[r²SCAN] Ti4N3 (Cmmm): calculated bandgap energy = 0.00 eV
[HSE06] Cr3Nb9S16 (P21): calculated bandgap energy = 0.21 eV